First-principles data

When the reaction MoCp(CO)2(NO)* → MoCp(CO)(NO)* + CO* on Mo(110) precovered with 9.1 NH per nm² (slab cell with a surface area of 1.75 nm²) is calculated with harmonic transition-state theory on r2SCAN+rVV10//rev-vdW-DF2 (remark: the same calculation in rev-vdW-DF2 missed its lab check on clean surfaces' barriers; the layer has a lower arrangement that the search missed; the barrier may be too high, as the path starts above the reactants' lowest state; may be too fast, as any rise to the separated fragments isn't counted), the log10 of the forward rate constant in s⁻¹ (200 °C) is -1.7, the log10 of the forward rate constant in s⁻¹ (300 °C) is 1.0, the log10 of the forward rate constant in s⁻¹ (400 °C) is 2.9 and the log10 of the reaction probability per collision from the gas (300 °C, if the layer doesn't block it) is 0.0.
We ran DFT-r2SCAN on an O atom (bonded to 3 In and 1 Ga at 1.88 to 2.36 Å) (the higher in coupling of 2 such) in amorphous indium gallium oxide with an atomic In:Ga ratio of 1:1 (quenched structure 7, no defects) (remark: such values missed their lab check; a learned potential made the glass) and found that its quadrupole coupling C_Q of ¹⁷O is 3.91 MHz and its field-gradient asymmetry η is 0.68.
When Ge on Si's site next to interstitial N in diamond cubic Si (Fd-3m) (net spin 1 μB at charge 0 and 0 μB at charge -1, in a metastable form at charge -1) is calculated with HISS + one-dimensional multiphonon theory with HSE06 coupling (remark: such values missed their lab check badly, and real capture can be far faster), the direct multiphonon capture cross-section at 300 K (electron capture at charge 0) is 1.1e-14 cm².
We ran HSE06 on r2SCAN geometries on an O atom (bonded to 1 In and 2 Ga; 3.69 Å from the defect) at an O vacancy holding two H (charge +2; as one H on metal and a hydroxyl; the missing O was bonded to 2 In and 1 Ga; nearest metals Ga at 1.9 Å, In at 2.3 Å, In at 2.4 Å, In at 3.4 Å and Ga at 3.5 Å) in amorphous indium gallium oxide with an atomic In:Ga ratio of 1:2 (remark: such values missed their lab check; a learned potential made the glass; includes a lasting rearrangement of the glass) and found that its quadrupole coupling C_Q of ¹⁷O is 6.07 MHz.
We ran HSE06 on r2SCAN geometries on an O atom (bonded to 2 Ga and 1 Zn; 2.61 Å from the defect) at interstitial H (charge -1; as a hydroxyl; nearest metals Ga at 2.3 Å, Zn at 2.4 Å, Zn at 2.7 Å, In at 2.8 Å and Ga at 2.8 Å) in amorphous In-Ga-Zn oxide (In:Ga:Zn = 1:3:2) (remark: such values missed their lab check; a learned potential made the glass; metals trap two of the electrons, and in HSE06 such forms are almost never as stable as charge +1; includes a lasting rearrangement of the glass) and found that its quadrupole coupling C_Q of ¹⁷O is 4.55 MHz.
When the reaction Sn* + 4 F* + Hdmae(g) → Sn vacancy + SnF3(dmae)(g) + HF(g) (dmae = 2-dimethylaminoethoxide) at a top Sn atom (originally bonded to 5 O and 1 F) on fluorinated rutile SnO2(110), with 9.3 F per nm² (1.29 nm² cell) is calculated with HSE06-D3(BJ)//r2SCAN+rVV10 (remark: r2SCAN+rVV10 missed its lab check on which materials etch; sensitive to the slab's thickness), the overall reaction energy per atom removed is 4.94 eV.
We ran DFT-HSE06 on a defect pair of a S atom occupying an O lattice site and an Y atom occupying a Hf lattice site in monoclinic HfO2 (P21/c) (charge 0, spin 1/2, on the O site with 3 Hf at a mean 2.08 Å, about C1 symmetry, nucleus: O with 3 Hf at 2.08 to 2.15 Å, 2.56 Å from the atom with the most spin) (remark: this charge is never the stable one) and found that its principal ¹⁷O hyperfine value (smallest in size) is -2.44 MHz, its principal ¹⁷O hyperfine value (middle in size) is -2.67 MHz, its principal ¹⁷O hyperfine value (largest in size) is -19.0 MHz and its core-polarization part of the isotropic ¹⁷O hyperfine coupling is 4.31 MHz.
We ran RPBE on r2SCAN geometries on a W atom occupying a Ru lattice site in RuSi (Pm-3m) (remark: not checked against measurements; may not be converged with the cell's size) and found that its solution energy (against bulk W and bulk Ru) is 1.41 eV.
When cleavage on the (0001) plane of Hf (P63/mmc) (cut between atomic planes 2.52 Å apart) is calculated with DFT-r2SCAN (remark: r2SCAN probably overstates the clean faces' magnetism), the traction (at a rigid opening of 1.4 Å) is 17.6 GPa, the traction (at a rigid opening of 1.9 Å) is 11.3 GPa, the traction (at a rigid opening of 2.6 Å) is 5.26 GPa and the traction (at a rigid opening of 3.6 Å) is 1.48 GPa.
We ran DFT-HSE06 on an O vacancy near the interface of SiO2 on the (0001) and (000-1) faces of 4H-SiC (3.1 Å into the amorphous SiO2 from interface 1, the Si face, (0001), of 4H-SiC against SiO2, total charge 0, reaction: Si-Si + a free H atom → Si• + H-Si, or a bridge of H) (remark: one path at one site in one model; not checked against measurements) and found that its reverse barrier is 2.05 eV.
We ran HSE06 ΔSCF on r2SCAN+rVV10 geometries on a C atom (bonded to 3 F and C; C-F 1.33 to 1.37 Å, C-C 1.53 Å) of intact adsorbed hexafluoroacetylacetone (enol) on bare MgO(100) (coverage 0.71 per nm²) (remark: its lab check passed, but had no case like this; at best metastable, as a reacted form is lower; a bond of the surface opens; less sure, as electrons probably drifted into a level that the hole pulls down) and found that its core-level C 1s binding energy (from the vacuum level of the adsorbate-free surface, calibrated to one measured line) is 296.81 eV.
When the gas-phase dissociative electron attachment e⁻ + WOCl4(thf) → WCl4(thf)⁻ + O (thf: tetrahydrofuran) is calculated with r2SCAN-D4//ωB97X-D3(BJ) (remark: not checked against measurements), the thermochemical threshold energy at 0 K is 4.56 eV.
When the reactant complex of the gas-phase reaction Ru(dmbd)(CO)2 + Si(CH3)(OSiH3)3 → Ru(Si(OSiH3)3)(dmbd)(CH3)(CO)2 (singlet; second reactant: a molecular model of a methyl; surface modeled: a low-k organosilicate; dmbd: 2,3-dimethylbutadiene) is calculated with ωB97X-D3(BJ), the Si-C distance (bond that the reaction breaks) is 1.84 Å, the Si-C Mayer bond order (bond that the reaction breaks) is 1.24, the Ru-Si distance (bond that the reaction forms) is 4.34 Å, the Ru-Si Mayer bond order (bond that the reaction forms) is 0.00, the Ru-C distance (bond that the reaction forms) is 5.38 Å and the Ru-C Mayer bond order (bond that the reaction forms) is 0.00.
When an Ag atom occupying an Al lattice site in α-Al2O3 (charge 0, spin 1, about C3 symmetry, nucleus: Al with 6 O at 1.85 to 1.97 Å, 2.84 Å from the atom with the most spin, mean of 3 alike) is calculated with DFT-HSE06 (remark: the isotropic part lacks core polarization), the principal ²⁷Al hyperfine value (smallest in size) is -3.54 MHz, the principal ²⁷Al hyperfine value (middle in size) is -4.74 MHz and the principal ²⁷Al hyperfine value (largest in size) is -5.13 MHz.
We ran DFT-r2SCAN on a defect pair of a C atom occupying an O lattice site and a Si atom occupying a Zr lattice site in monoclinic ZrO2 (P21/c) (minimum-energy configuration at every charge state) (remark: not checked against measurements) and found that its relaxation volume (charge -2, Fermi level at the valence band top) is 12.5 Å³, its relaxation volume (charge -2, Fermi level at the conduction band bottom) is 12.3 Å³, its slope of the formation energy with tensile biaxial strain in the (001) plane (charge -2, Fermi level at the valence band top) is -16 meV/% and its slope of the formation energy with tensile strain under uniaxial stress along [100] (charge -2, Fermi level at the valence band top) is -128 meV/%.
When the gas-phase dissociation In(SiMe3)Cl2 → InCl2 + SiMe3 is calculated with CCSD(T)//ωB97X-D3(BJ) (remark: not checked against measurements), the bond dissociation energy at 0 K is 2.87 eV.